r²SCAN gives O diffusion along the Σ5 (001) twist grain boundary in bcc Mo (remark: this method missed its lab check) an O interstitial migration barrier along [310] of 1.06 eV and an O interstitial migration barrier along [-130] of 1.06 eV.